| compound | symmetry | functional | ε′(633 nm) | imaginary part of the relative permittivity at 633 nm |
|---|---|---|---|---|
| ordered V2Sn0.5Ge0.5C | P-6m2, no. 187 | r2SCAN | 2.4 | 18 |